Calculated properties

At the TM level, a Ni dopant on a Rh site (NiRh) in orthorhombic Mo-Ir-Rh compound MoIr2Rh (Cmcm) (site fraction 1/8) shows a DOS near EF (about ±0.4 eV) of 0.737 states/eV per atom.
According to DFT (r2SCAN), monoclinic In3BNP3 (Cm) has a Debye temperature from elastic constants of 391.5 K.
At the DFT-PBEsol level, a neutral Si-on-Ga antisite (SiGa) (4-fold site) in hexagonal barium gallium silicide (Ba5Ga5Si) (P-6m2) (33-atom host supercell, chemical potentials taken from the elemental phases) shows a formation enthalpy of 0.13 eV.
At the PBEsol+SOC level, the (100) surface plane of tetragonal plutonium(III) oxyfluoride (PuOF) (P4/nmm) (d_slab = 7.8 Å) shows a surface energy σ of 0.87 J/m2.
According to DFT (LDA), L12 Pt3In (Pm-3m) has a DOS near EF (about ±0.4 eV) of 0.711 states/eV per atom.
According to HISS, the (10-10) surface plane of hexagonal calcium gold antimonide (Ca6AuSb2) (P-62m) (d_slab = 21.3 Å) (remark: doubtful: the k-mesh, or the interpolation on it, may be too coarse) has a DOS near EF (about ±0.2 eV) of 0.173 states/eV per atom.
According to DFT-PBEsol, the (11-20) surface plane of hexagonal hafnium iridium germanide (HfIrGe) (P6_3mc) (d_slab = 10.6 Å) (remark: doubtful: the cells may differ in a second way, such as a distortion that only some of them made, so their differences needn't come from the stated change) has a workfunction of 4.45 eV.
According to MACE-MPA-0 (machine-learned potential), tetragonal Mg2SnSiP4 (I-4) has a wavenumber of the lowest-lying optical phonon at the Brillouin zone centre (negative if imaginary) of 110.9 cm^-1.
At the DFT (r2SCAN) level, monoclinic In2PAs (Pm) shows a cell parameter a of 7.355 Å, a lattice constant b of 4.248 Å and a unit-cell edge length c of 10.39 Å.
At the revTPSS level, rhombohedral BaSr2Si3O9 (R3m) shows a hole effective mass mh* harmonically averaged over directions of 1.536 m₀.
At the hybrid DFT (HSE06) level, La substituting for Ti in rutile TiO2 (P42/mnm) (25% La) shows a calculated occupied-unoccupied gap of 2.580 eV, a total magnetic moment per cell of 1 μ_B and a largest local magnetic moment (spin contribution) of 0.815 μ_B.
According to hybrid DFT (HSE06), the (100) surface plane of monoclinic potassium cadmium tin sulfide (K2CdSnS4) (C2) (d_slab = 7.1 Å) has a calculated E_gap of 2.92 eV. As measured, bulk K2CdSnS4 (monoclinic) has a band gap of 2.2 eV.
At the DFT (r2SCAN) level, the (110) surface plane of cubic strontium ruthenium hydride (Sr2RuH6) (Fm-3m) (d_slab = 10.6 Å) shows a CBM depth below vacuum of 1.73 eV.
According to r2SCAN+rVV10, the (100) surface plane of tetragonal La-Ni-Ga compound La2Ni2Ga (P4/mbm) (d_slab = 10.8 Å) has a surface energy σ of 1.34 J/m2.
According to DFT (LDA), a neutral Bi-on-Y antisite (BiY) in cubic Y-Bi compound Y4Bi3 (I-43d) (yttrium-rich, 28 atoms/cell) (remark: doubtful: it includes the strain energy of another functional's geometry) has a formation enthalpy of 3.47 eV.
At the rVV10 level, a two-dimensional (2D) nanosheet of monoclinic AsP (C2/m) (number of layers: 2) shows a mean nearest-neighbour distance of 2.339 Å, an out-of-plane distance between the outermost atoms of 6.091 Å and an avg. interlayer spacing of 4.632 Å.
According to hybrid DFT (HSE06), the (100) surface plane of tetragonal praseodymium oxytelluride (Pr2O2Te) (I4/mmm) (d_slab = 4.0 Å) has a net magnetic moment μ of 0.80 μ_B/atom.
According to r2SCAN+D3(BJ)-ATM, Ta substituting for Hf (site 1 of 3) in Hf3VS8 (P2/m) (1 in 6) (remark: doubtful: it includes the strain energy of another functional's geometry) has a substitutional energy of 1.82 eV.
According to DFT-PBEsol, the (010) surface of Ga3NP2 (Imm2) (10.9 Å film) has a CBM depth below vacuum of 4.83 eV.
According to DFT-PBEsol, hexagonal magnesium carbodiimide (MgCN2) (P6_3/mmc) has a calculated E_gap of 3.55 eV.
At the hybrid DFT (HSE06) level, a neutral missing N atom (VN) (next to 6 La) in tetragonal La3Ni2N3P2 (I4/mmm) (50-atom simulation cell) shows a total magnetic moment per cell of 1.035 μ_B and a largest local magnetic moment (spin contribution) of 0.034 μ_B.
At the DD-PBE0 level, Se substituting for O in AgNCO (P21/m) (1 in 8) shows a calculated max. energy gap near EF of 4.928 eV and a calculated occupied-unoccupied gap of 4.928 eV.
According to OFR2, a Pb dopant on a Ga site (PbGa) in tetragonal Ti-Nb-Mo-Ga compound TiNbMoGa (P4mm) (site fraction 1/8) has a DOS near EF (about ±0.4 eV) of 0.528 states/eV per atom.
At the hybrid DFT (HSE06) level, Cu substituting for Zn (site 5 of 5) in MgZn7SSe7 (Cm) (14.3% Cu) shows a calculated max. energy gap near EF of 2.321 eV and a calculated occupied-unoccupied gap of 0.000 eV.
At the DFT (r2SCAN) level, tetragonal Nb-Mo-Al compound Nb5Mo4Al (P4/mmm) shows a DOS near EF (about ±0.2 eV) of 0.523 states/eV per atom.
According to DFT-PBEsol, the (110) surface plane of tetragonal Fe-Co-Pt-Ni compound Fe5Co2Pt2Ni (P4mm) (d_slab = 3.8 Å) has a DOS near EF (about ±0.2 eV) of 0.882 states/eV per atom, a spin polarization P close to the Fermi level of -54.80 % and a largest local magnetic moment (spin contribution) of 3.096 μ_B.
At the DFT (LDA) level, monoclinic Pb3GeSe4 (C2/m) (remark: doubtful: it includes the strain energy of another functional's geometry) shows an enthalpy of formation of -0.25 eV per atom.
At the DFT (r2SCAN) level, rhombohedral Ni-Cu-Al compound NiCu3Al3 (R3m) shows an enthalpy of formation of -0.18 eV per atom.
At the LAK level, a Bi dopant on a Cd site (BiCd) in rhombohedral CdB2GeO6 (R-3) (site fraction 1/4) (remark: doubtful: it includes the strain energy of another functional's geometry) shows a substitutional energy of 3.32 eV.
According to r2SCAN+D3(BJ)-ATM+SOC, Ta substituting for La (3-fold site) in LaB2C (R-3m) (1 in 6) has a DOS near EF (about ±0.4 eV) of 0.230 states/eV per atom.
According to DFT-PBEsol, the (001) surface plane of orthorhombic Ca-Pd-In compound CaPdIn2 (Cmcm) (d_slab = 11.6 Å) has a surface energy σ of 1.16 J/m2.
At the r2SCAN+D3(BJ)-ATM level, a Na dopant on a Ga site (NaGa) (site 1 of 2) in hexagonal gallium monoselenide (GaSe) (P-6m2) (site fraction 1/16) shows a substitutional energy of 0.85 eV.